- H interstitial in low-density amorphous InGaZnO$_{4}$ (5.53 g/cm³), mean over sites: HSE06 + transition-state theory with r2SCAN prefactors (remark: a learned potential made the glass; not checked against measurements; leaves out hops that are too fast for the theory, which lowers the mean) base-10 logarithm of the transition-state-theory rate (per second) of the lowest-barrier proton migration step to another O, q = +1, 400 °C 7.9
- oxygen interstitial (O_i) in a-In-Ga-Zn-O with In:Ga:Zn = 1:3:6, mean over sites: HSE06 + transition-state theory with r2SCAN prefactors (remark: a learned potential made the glass; not checked against measurements; it may sooner change its charge at most sites; a lower hop is often missed) log10 k$_{hop}$, O-O bond passing to a different O pair via the lowest barrier, k in s⁻¹, q = 0, 100 °C -6.3, log10 k$_{hop}$, O-O bond passing to a different O pair via the lowest barrier, k in s⁻¹, q = 0, 250 °C -0.8, log10 k$_{hop}$, O-O bond passing to a different O pair via the lowest barrier, k in s⁻¹, q = 0, 400 °C 2.2